Calculated properties

GGA-PBEsol gives a Zn-on-Ga substitution (Zn_Ga) in Ca5Ga2Al [Fmmm] (site fraction 1/8) a substitution energy E_sub of 0.63 eV.
r²SCAN predicts that neutral H in an interstitial position (H_i) in Cd5HgSSe5 [R3] (calculated in a cell of 24 atoms) (remark: doubtful: the moment doesn't fit the electron count, so bands are partly filled on this k-mesh) has a M_tot per cell of 0.778 μB and a largest local spin magnetic moment μ_spin of 0.177 μB.
BEEF-vdW predicts that the MgCu2Zn4 (0001) surface [R-3m] (slab thickness = 12.4 Å) has a calculated band gap of 0.00 eV.
r²SCAN gives a neutral vacant Nb site (Va_Nb) (site 3 of 5) in TaNb14Mo [P4/mmm] (calculated in a cell of 32 atoms) an average outward relaxation of the first-neighbor shell around the defect of -0.126 Å and a maximum displacement of a host atom from its unrelaxed position of 0.127 Å.
r2SCAN-L predicts that Ca3Cu2 [P4/mbm] has a N(E) within ~0.4 eV of EF of 0.677 states/eV per atom.
DFT-LDA predicts that a nanosheet of AsNbO4 [P-1] (2-layer slab) has a hole eff. mass (directional harmonic avg.) of 2.105 m₀.
GGA-PBEsol predicts that Sn substituting for Nb in CrNbCN [R3m] (1 in 7) has a N(E) within ~0.4 eV of EF of 0.489 states/eV per atom, a degree of spin polarisation around EF of 35.03 %, a M_tot per cell of 13.22 μB and a largest local spin magnetic moment μ_spin of 1.962 μB.
r²SCAN gives a neutral Sr vacancy in SrFeRhAs2 [I-4m2] (25-atom cell) a N(E) within ~0.4 eV of EF of 0.429 states/eV per atom.
r²SCAN predicts that V6CoPd [Pm-3] has a ρ of 7.502 g/cc, a mean NN distance of 2.379 Å, an average distance between Co and its 12 nearest neighbours of 2.618 Å and an average distance between Pd and its 12 nearest neighbours of 2.644 Å.
PBEsol+DMFT gives a neutral Co antisite on the Fe site (Co_Fe) in Ti2FeCoSb2 [P-4m2] (calculated in a cell of 24 atoms) a largest local d moment surviving at long times in the paramagnet of 1.184 μB and a maximum instantaneous local moment of a d shell of 1.916 μB.
GGA-PBEsol gives TaWC [P-3m1] a N(E) within ~0.4 eV of EF of 0.348 states/eV per atom.
PET-OMAD-S (machine-learned potential) predicts that Pd3Se [I-4] (remark: without LO-TO splitting) has a maximum zone-center phonon frequency (no LO-TO splitting) of 218 cm^-1.
HSE03+SOC predicts that a slab cut parallel to the (001) plane of ZrTaSi (about 7 Å thick, orientation given in the ordered crystal's axes, with niobium in place of the outermost zirconium) has a N(E) within ~0.2 eV of EF of 0.373 states/eV per atom.
GGA-PBEsol predicts that Y3ScAl2N6 [C2/m] has a Debye temperature (elastic) of 653.2 K.
r²SCAN predicts that Nb2WTiC4 [R3m] has a unit-cell edge length a of 3.118 Å, a unit-cell parameter c of 30.60 Å, a ρ of 9.001 g/cc, a mean NN distance of 2.196 Å and a shortest nearest-neighbor distance of 2.184 Å.
r²SCAN predicts that a Sr-on-Y substitution (Sr_Y) in YAgCu [I4mm] (site fraction 1/9) has a N(E) within ~0.4 eV of EF of 0.391 states/eV per atom.
mBEEF predicts that SrPt2Si [P3212] has a N(E) within ~0.4 eV of EF of 0.359 states/eV per atom.
GGA-PBEsol predicts that HfZr3CN3 [P4mm] has a cell volume per atom of 11.9 Å^3/atom.
GGA-PBEsol gives the wurtzite-derived CdGeN2 (010) surface (slab thickness = 6.9 Å) an E_vac − E_VBM of 5.81 eV.
r²SCAN gives a neutral Mo vacancy (site 1 of 3) in Mo7Cr [R-3m] (32-atom cell) an average outward relaxation of the first-neighbor shell around the defect of -0.020 Å and a maximum displacement of a host atom from its unrelaxed position of 0.069 Å.
GGA-PBEsol gives the (110) surface of B2 RhGa [Pm-3m] (4.2 Å film) a N(E) within ~0.2 eV of EF of 0.699 states/eV per atom.
GGA-PBEsol gives a Mn-on-Mo substitution (Mn_Mo) in ZrMoZn4 [F-43m] (site fraction 1/4) (remark: doubtful) a M_tot per cell of 2.345 μB.
r²SCAN gives MnC6N6H8O2 [C2/m] a calculated max. energy gap near EF of 3.025 eV and a calculated HOMO-LUMO energy gap ΔEHL of 3.025 eV.
GGA-PBEsol gives Hf2N2Se [P-3m1] a calculated band gap of 0.52 eV.
GGA-PBEsol predicts that the Ti3Zr2C2N3 (100) surface [C2/m] (slab thickness = 17.9 Å) has a N(E) within ~0.2 eV of EF of 0.365 states/eV per atom.
r²SCAN predicts that the Pt4NiCu5 (100) surface [C2/m] (slab thickness = 13.0 Å) (remark: doubtful: it includes the strain energy of another functional's geometry) has a γ_surf of 1.86 J/m².
MACE-MPA-0 (machine-learned potential) predicts that CsRhSe2 [R3m] has a VRH shear modulus G of 24.19 GPa, a modulus of elasticity (Hill average) of 62.81 GPa, an elastic stiffness constant C11 of 89.06 GPa, an elastic stiffness constant C12 of 36.08 GPa, an elastic stiffness constant C13 of 30.65 GPa and an elastic stiffness constant C33 of 94.01 GPa.
r²SCAN gives the Pd2Al (001) surface [Pnma] (slab thickness = 3.9 Å) a work function of 4.50 eV.
r2SCAN+SOC predicts that the Pb2CdSSe2 (110) surface [I4mm] (slab thickness = 11.9 Å) has an electron affinity of 3.87 eV.
GGA-PBEsol predicts that a Zr-on-Ti substitution (Zr_Ti) in Hf3TiAl8 [R3m] (site fraction 1/4) has a N(E) within ~0.4 eV of EF of 0.407 states/eV per atom.
r2SCAN+SOC gives Ag2ZnF5 [Cmcm] a N(E) within ~0.4 eV of EF of 0.470 states/eV per atom.
GGA-PBEsol predicts that a neutral vacant S site (Va_S) in NaZnSO4F [C2/c] (calculated in a cell of 32 atoms) (remark: doubtful) has a calculated max. energy gap near EF of 1.899 eV.